{"formula": "Bi1 Cu1 Hf1 S4", "sg": "Imma", "xc": "r2SCAN meta-GGA", "remark": "without LO-TO splitting", "highest optical phonon frequency at Γ [1/cm]": 342}
{"formula": "MgGa2Se4", "sg": "Fd-3m", "xc": "HSE06 hybrid DFT", "remark": "without LO-TO splitting", "highest optical phonon frequency at Γ [1/cm]": 284}
{"formula": "Mg4LiAg2", "sg": "R-3m", "xc": "DFT (PBEsol)", "remark": "without LO-TO splitting", "highest optical phonon frequency at Γ [1/cm]": 348}
{"formula": "Se2 Ta1 Te2 W1", "sg": "P3m1", "xc": "r²SCAN+rVV10", "remark": "without LO-TO splitting", "highest optical phonon frequency at Γ [1/cm]": 273}